At the PBEsol on r2SCAN geometries level, a lanthanum-on-tantalum substitution in Ta2C (P-3m1) (remark: not checked against measurements) shows a solution energy of La relative to bulk La and bulk Ta of 4.43 eV.
According to rev-vdW-DF2 on r2SCAN+rVV10 geometries, one H2 molecule in glassy GeSe (min.-energy site, 1 cell, d(center–nearest atom) = 2.36 Å in pristine glass, min. contact d(H···Se) = 2.84 Å) (remark: not checked against measurements; a learned potential made the glass; bonds of the glass change) has a solution energy E_sol (gas-phase reference, negative = bound) of 0.19 eV.